Calculated properties

We ran r2SCAN+rVV10//rev-vdW-DF2 on the reaction Ti(CH3)2(Cp)* → Ti(CH3)2* + (Cp)* on Si/Ti-terminated Ti5Si3(0001) (remark: this method puts whole depositions too far uphill; run without spin, with rev-vdW-DF2's change with spin added; the program warned about an electronic state) and found that its energy change of the surface reaction, each species adsorbed on its own is 0.00 eV. We ran RPBE//rev-vdW-DF2 on the decomposition of adsorbed Ir(cyclo[CCHCHCHCH])(1,5-cyclooctadiene) to adsorbed Ir(1,5-cyclooctadiene) and adsorbed cyclo[CCHCHCHCH] on the (100) surface of iridium (cod: 1,5-cyclooctadiene) (remark: this method puts whole depositions too far uphill; an adsorbate's ring lies on the surface, and has nearly left its metal) and found that its energy change of the surface reaction, each species adsorbed on its own is 0.00 eV. When the reaction CH3N(CH2)CH3* → CH3N(CH2)CH2* + H* on Al-terminated Ni2Al3(10-11) is calculated with RPBE//rev-vdW-DF2 (remark: not checked against measurements), the energy change of the surface reaction, each species adsorbed on its own is -0.36 eV. We ran optB88-vdW//rev-vdW-DF2 on AlClI* → AlCl* + I* on η2-CuAl(001) (Al/Cu-terminated, axis convention b < c < a) (remark: this method puts whole depositions too far uphill) and found that its energy change of the surface reaction, each species adsorbed on its own is -0.14 eV. We ran r2SCAN+rVV10 on the reaction OMe* → H2C=O* + H* (ligand's decomposition on a metal; following MeOH → OMe* + H) on pristine Al(111) surface (1.10 nm² slab cell) (remark: not checked against measurements) and found that its reaction energy (negative = exothermic) is 0.83 eV. We ran RPBE//r2SCAN+rVV10 on the etch step (*Ge)2GeF2 + F2(g) → (*Ge)GeF3 + *GeF (F2 breaking the Ge-Ge back bond; once the site has reacted with 1 HF) on slab of Ge(111) whose top-layer atoms are each capped with one H (periodic slab with a lateral area of 1.25 nm²) (remark: not checked against measurements; a ligand bridges two atoms, which the equation doesn't show; other bonds change too) and found that its energy change on forming the product from the separated reactants is -4.29 eV. When the reaction H2S → SH* + H* (dissociative adsorption) on TiN(100) surface, no adsorbates or surface termination groups (1.16 nm² slab cell) is calculated with r2SCAN+rVV10 (remark: not checked against measurements), the E_rxn at the most stable site found (product vs. separated reactants) is -1.14 eV. We ran r2SCAN+rVV10//rev-vdW-DF2 on HCN_ads → CH_ads + N_ads on aluminum-terminated NiAl(100) (remark: not checked against measurements) and found that its energy change of the surface reaction, each species adsorbed on its own is -0.97 eV.